Calculated properties

Hf4Zn5GaAl6 (space group Cm), close pair; DFT-r2SCAN; d_min(Ga–Ga) 2.899 angstrom
Nb3Al2C (space group P4132), boron on the carbon site (BC), 1 in 4; DFT-HSE06; computed energy of the lowest unoccupied state relative to the highest occupied state 0.000 eV